Computed values

indium aluminum antimonide (In$_2$AlSb$_3$) [Cm], $\mathrm{Ti_{In}}$ (site 4 of 4), 12.5% Ti-doped by DFT-PBEsol -> M$_{tot}$ per cell 0.999 Bohr magnetons, largest on-site spin moment 0.807 Bohr magnetons